Computed values

Within MACE-MPA-0 (machine-learned potential), Cu2CoMnO4 in I-4m2 (+0.5% biaxial strain in the (001) plane) (remark: doubtful: it relaxed to a cell whose proportions differ from the given one's by over 8%) is found to have an elastic strain energy of 0.412 meV atom⁻¹ and a direction-averaged in-plane stress σip (positive for tension) of 1.311 GPa.
Within PBEsol, O3-NaVO2 ((001)-plane biaxial strain: +1.5%) (remark: not the ground state) is found to have a net magnetic moment μ of 0.50 μB/atom.
SmS in Fm-3m (+2% uniaxial strain along [110]) was studied in WC, where its density of electronic states g(E) within roughly 0.2 eV on either side of the Fermi level equals 3.905 states/eV per atom, its average band velocity magnitude at EF equals 0.526 10⁵ m/s, its DOS spin polarization near EF equals 95.64 % and its maximum site-projected spin moment equals 5.635 μB.
cesium cadmium fluoride in Pm-3m (fixed CsMgF3 cell) was studied in r²SCAN, where its static k value equals 13.7.
cobalt metastannate in R-3 was studied in PBE (remark: not the ground state), where its formation energy equals -1.13 eV atom⁻¹.
LaLuO3 in P3m1 was studied in PBEsol, where its atomic volume equals 14.3 Å³ per atom.
Within PET-OMAD-S (machine-learned potential), ordered In0.5Ga0.5AlO3 in R3 is found to have an atomic volume of 9.8 Å³ per atom.
Within PBE, Cr3NaN in P-4m2 is found to have a formation energy of 0.33 eV atom⁻¹.